Within HSE06 on r2SCAN geometries, ZnO:S (P63mc, [S] = 1.2×10²¹ cm⁻³, 2.78% of O sites) (periodic dopants in charge state q = 0, undoped lattice parameters from r2SCAN, w/o SOC) (remark: not checked against measurements) is found to have a M$_{rms}$·V$_{cell}$ for dopant scattering of electrons (q = 0.60 Å⁻¹, states 1.05 eV from E$_{c}$) of 41 eV Å³.
Within HSE06 on r2SCAN geometries, ZnO:Al (P63mc, [Al] = 1.2×10²¹ cm⁻³, 2.78% of Zn sites) (periodic dopants in charge state q = 0, undoped lattice parameters from r2SCAN, w/o SOC) (remark: not checked against measurements) is found to have a M$_{rms}$·V$_{cell}$ for dopant scattering of electrons (q = 0.60 Å⁻¹, states 1.05 eV from E$_{c}$) of 22 eV Å³.
Within HSE06 on r2SCAN geometries, P-doped SiGe (F-43m, 3.7×10²⁰ cm⁻³, 1.56% of Ge sites substituted) (periodically doped ordered alloy, neutral impurities, r2SCAN cell parameters from before doping, excluding SOC) (remark: not checked against measurements) is found to have a M$_{rms}$·V$_{cell}$ for dopant scattering of electrons (q = 0.57 Å⁻¹, states 0.04 eV from E$_{c}$) of 16 eV Å³.
Within DFT (r2SCAN), Ga-doped ZnO (P63mc, 2.08% of Zn sites substituted, 8.8×10²⁰ cm⁻³) (periodic dopants in charge state q = 0, undoped lattice parameters from r2SCAN, w/o SOC) (remark: not checked against measurements) is found to have a M$_{rms}$·V$_{cell}$ for dopant scattering of electrons (q = 0.60 Å⁻¹, states 1.05 eV from E$_{c}$) of 39 eV Å³.
GaN (P63mc) with Si on 2.08% of the Ga sites (9.2×10²⁰ cm⁻³) (periodic array of neutral dopants, at the undoped r2SCAN lattice, no spin-orbit coupling) was studied in HSE06 on r2SCAN geometries (remark: not checked against measurements), where its M$_{rms}$·V$_{cell}$ for dopant scattering of electrons (q = 0.61 Å⁻¹, states 1.21 eV from E$_{c}$) equals 27 eV Å³.
Within TASK on r2SCAN geometries, 4H-SiC (P63mc) with a substitutional P concentration of 1.3×10²¹/cm³ (2.78% of C lattice sites) (ordered array of neutral impurities on hexagonal (h) sites, 4 nearest-neighbor Si, pure host's r2SCAN lattice, local symmetry 3m, spin-orbit coupling neglected) (remark: not checked against measurements; another form is close in energy, and other methods may prefer it) is found to have a M$_{rms}$·V$_{cell}$ for dopant scattering of electrons (q = 0.79 Å⁻¹, states 0.40 eV from E$_{c}$) of 50 eV Å³.
Within HSE06 on r2SCAN geometries, Hf-doped ZnO (P63mc, 2.08% of Zn sites substituted, 8.8×10²⁰ cm⁻³) (periodic dopants in charge state q = 0, undoped lattice parameters from r2SCAN, w/o SOC) (remark: not checked against measurements) is found to have a M$_{rms}$·V$_{cell}$ for dopant scattering of electrons (q = 0.60 Å⁻¹, states 1.05 eV from E$_{c}$) of 36 eV Å³.
GaAs (F-43m) at 6.25% Te occupancy of the As site (1.4×10²¹ Te atoms per cm³) (periodic dopants in charge state q = 0, undoped lattice parameters from r2SCAN, w/o SOC) was studied in TASK on r2SCAN geometries (remark: not checked against measurements), where its M$_{rms}$·V$_{cell}$ for dopant scattering of electrons (q = 1.11 Å⁻¹, states 0.41 eV from E$_{c}$) equals 12 eV Å³.
Within DFT (r2SCAN), β-Ga2O3 (C2/m) with Nb on 8.33% of the Ga sites (3.2×10²¹ cm⁻³) (periodic array of neutral dopants, site beside 6 O, at the undoped r2SCAN lattice, site symmetry m, no spin-orbit coupling) (remark: not checked against measurements; dopant states pin the Fermi level, so the carrier count is an estimate) is found to have a M$_{rms}$·V$_{cell}$ for dopant scattering of electrons (q = 0.87 Å⁻¹, states 1.74 eV from E$_{c}$) of 24 eV Å³.
Within HSE06 on r2SCAN geometries, Ge-doped β-Ga$_{2}$O$_{3}$ (C2/m, 4.17% of Ga sites substituted, 1.6×10²¹ cm⁻³) (neutral dopants periodically arranged on C$_{s}$ sites with 4-fold oxygen coordination, undoped lattice constants from r2SCAN, SOC omitted) (remark: not checked against measurements; another form is close in energy, and other methods may prefer it) is found to have a M$_{rms}$·V$_{cell}$ for dopant scattering of electrons (q = 0.67 Å⁻¹, states 1.21 eV from E$_{c}$) of 76 eV Å³.
crystalline InGaZnO$_{4}$ (R3m) at a substitutional S doping level of 3.1×10²¹/cm³ (O-site fraction 6.25%) (crystal with Ga and Zn in separate layers, periodic array of neutral dopants, site beside 1 Ga and 3 Zn, at the undoped r2SCAN lattice, site symmetry 3m, no spin-orbit coupling) was studied in DFT (r2SCAN) (remark: not checked against measurements; another form is close in energy, and other methods may prefer it), where its M$_{rms}$·V$_{cell}$ for dopant scattering of electrons (q = 1.12 Å⁻¹, states 2.69 eV from E$_{c}$) equals 32 eV Å³.
F-43m 3C-SiC with 1.56% As occupancy of the C site (7.6×10²⁰ cm⁻³) (periodic dopants in charge state q = 0, undoped lattice parameters from r2SCAN, w/o SOC) was studied in LAK on r2SCAN geometries (remark: not checked against measurements), where its M$_{rms}$·V$_{cell}$ for dopant scattering of electrons (q = 1.44 Å⁻¹, states 0.00 eV from E$_{c}$) equals 120 eV Å³.